When CrMoO4 (Pnc2, No. 30) is calculated with r²SCAN+U, the largest atomic moment is 2.44 μB, the magnetisation is 0.74 T and the lead of parallel spins over the best other order is 20 meV per magnetic atom.
When wurtzite MnO is calculated with PBE, the largest atomic moment is 3.67 μB, the magnetisation is 0.00 T and the lead of parallel spins over the best other order is -347 meV per magnetic atom. When MnO (rock-salt, Fm-3m) is measured, the ordered moment is 4.7 μB (for Mn).
We ran r²SCAN on Lu2Co15Zn2 (R-3m, No. 166) and found that its largest atomic moment is 1.87 μB, its magnetisation is 1.19 T, its size of the spin polarisation at Fermi level is 59 % and its lead of parallel spins over the best other order is 134 meV per magnetic atom.
We ran r²SCAN on ScCo5 (Cmmm, No. 65) and found that its largest atomic moment is 1.88 μB, its magnetisation is 1.18 T, its size of the spin polarisation at Fermi level is 57 % and its lead of parallel spins over the best other order is 160 meV per magnetic atom.
We ran r²SCAN on U3Hf9Re2 (P63/mmc, No. 194) (remark: the magnetic order is undecided) and found that its largest atomic moment is 1.29 μB, its magnetisation is 0.22 T and its size of the spin polarisation at Fermi level is 16 %.
We ran PBE on VP2O7 (P-1) and found that its largest atomic moment is 0.70 μB, its magnetisation is 0.00 T and its lead of parallel spins over the best other order is -11 meV per magnetic atom.
We ran r²SCAN+U on Cs4NiO5 (P-1, No. 2) (remark: the magnetic order is undecided) and found that its largest atomic moment is 0.84 μB, its magnetisation is 0.05 T and its lead of parallel spins over the best other order is 0.0 meV per magnetic atom.
When Cu4FeGe2S7 (C2) is calculated with r²SCAN, the largest atomic moment is 3.20 μB, the magnetisation is 0.00 T and the lead of parallel spins over the best other order is -6 meV per magnetic atom.
When Cs3Mn4Sb2Cl17 (P-3m1) is calculated with r²SCAN+U+rVV10 (remark: the magnetic order is undecided), the largest atomic moment is 4.51 μB, the magnetisation is 0.33 T and the lead of parallel spins over the best other order is 0.0 meV per magnetic atom.
When Li3FeF5 (I41) is calculated with r²SCAN+U (remark: the magnetic order is undecided), the largest atomic moment is 3.45 μB and the magnetisation is 0.52 T.
When MgV2O3 (P-3m1, No. 164) is calculated with r²SCAN+rVV10, the largest atomic moment is 2.07 μB, the magnetisation is 0.00 T and the lead of parallel spins over the best other order is -386 meV per magnetic atom.
We ran r²SCAN on Zr5Cr5P5H3 (Pmmn, No. 59) and found that its largest atomic moment is 2.41 μB, its magnetisation is 0.00 T, its size of the spin polarisation at Fermi level is 0.0 % and its lead of parallel spins over the best other order is -132 meV per magnetic atom.